formula  case  theory  remark  result
OH-terminated amorphous SiO₂ (4.1 OH nm⁻²)  surface O atom (bonded to H and Si, and to Zr of the adsorbate; 0.6 Å below the adsorbate-free surface's top heavy atom) beside the adsorbed product of the step O-H* + (O)2Zr(NMe2)2* → (O)3Zr(NMe2)* + HNMe2 (earlier: Zr(NMe2)4 binds at O-H and loses NMe2 as HNMe2, then the grafted group loses NMe2 as HNMe2 to another O-H), adsorbed at a surface density of 0.69 × 10¹⁴ per cm²  HSE06 ΔSCF on r2SCAN+rVV10 geometries  its lab check passed, but had no case like this; one small patch, and a learned potential made the glass; the surface is metastable, as it has a lower form; the product may have lower forms  core-level O 1s binding energy (from the vacuum level of the adsorbate-free surface, calibrated to one measured line) 539.23 eV; core-level O 1s binding-energy shift (relative to the substrate's own line) 1.06 eV
HfS2 (P-3m1) with Br on 2.08% of the S sites (6.2×10²⁰ cm⁻³)  bulk layered crystal, periodic array of neutral dopants, at the undoped r2SCAN+rVV10 lattice, no spin-orbit coupling  TASK on r2SCAN+rVV10 geometries  not checked against measurements  Fermi level above the conduction band edge (undoped host with as many electrons in jellium) 0.113 eV